First-principles data

[PBE+D3(BJ)] hexagonal C2GeSi in P-6m2, +1.5% equibiaxial strain in (0001) (remark: doubtful): lattice strain perpendicular to the (0001) planes = 0.119 %
[PBE] 8H-silicon carbide, +0.8% equibiaxial strain in (0001): lattice strain perpendicular to the (0001) planes = -0.159 %
[PBEsol] NbWCo6 in P-6m2, +2.4% biaxial strain in the (0001) plane: lattice strain perpendicular to the (0001) planes = -1.478 %
[r2SCAN+D3(BJ)] trigonal SnTe4Zr in P-3m1, +0.5% equibiaxial strain in (0001): lattice strain perpendicular to the (0001) planes = -0.538 %
[PBE] rhombohedral AlGa2InO6 in R3, +3% equibiaxial strain in (0001): lattice strain perpendicular to the (0001) planes = -1.986 %
[PBE+D3(BJ)] Sn4S5Se3 in P3m1, -1.5% biaxial strain in the (0001) plane: lattice strain perpendicular to the (0001) planes = 1.175 %
[PBEsol] rhombohedral CoRuSi2V2 in R-3m, -1% equibiaxial strain in (0001): lattice strain perpendicular to the (0001) planes = 1.182 %
[PBEsol] R-phase bismuth ferrite, +1.5% equibiaxial strain in (0001): lattice strain perpendicular to the (0001) planes = -1.231 %
[PBE+D3(BJ)] trigonal Mo3ReS5Se3 in P3m1, -0.8% equibiaxial strain in (0001): lattice strain perpendicular to the (0001) planes = 0.339 %
[PBE] CdZn2S3 in P3m1, -1.2% biaxial strain in the (0001) plane: lattice strain perpendicular to the (0001) planes = 0.797 %
[PBEsol] rhombohedral nickel monoaluminide (NiAl) in R-3m, +1.5% equibiaxial strain in (0001): lattice strain perpendicular to the (0001) planes = -0.763 %
[PBE+D3(BJ)] trigonal HfSSe in P3m1, +1.5% equibiaxial strain in (0001): lattice strain perpendicular to the (0001) planes = -0.628 %